DFT results

[HSE06 ΔSCF on r2SCAN+rVV10 geometries] a-HfO2 (6.7 OH/nm²), surface Hf atom (bonded to 6 O; 1.7 Å below the adsorbate-free surface's top heavy atom) beside the adsorbed product of the step O-H* + O-Hf(NEtMe)3* → (O)2Hf(NEtMe)2* + HNEtMe (earlier: Hf(NEtMe)4 binds at O-H and loses NEtMe as HNEtMe), coverage 0.84 per nm² (remark: its lab check passed, but had no case like this; one small patch, and a learned potential made the glass; its calibration, in a metal, may not carry over; the product may have lower forms; less sure for a transition metal in a compound): binding energy E_b of the hafnium 4f7/2 level with respect to the vacuum level of the surface without adsorbates (calibrated to one measured line) = 20.47 eV